{"compound": "Zn5Sr", "space_group": "No. 191", "method": "r2SCAN", "formation energy [eV/atom]": -0.23}